First-principles data

At the DFT-r2SCAN level, an O vacancy with added 2 H near the interface of amorphous Al2O3 on bixbyite In2O3(001) (4.7 Å into the bixbyite In2O3 from interface 1) (remark: one site in one model; not checked against measurements) shows a binding energy (positive if bound) relative to 2 separate atoms of interstitial H 7.3 Å into the bixbyite In2O3 (Fermi level at the CBM of bixbyite In2O3) of -0.08 eV.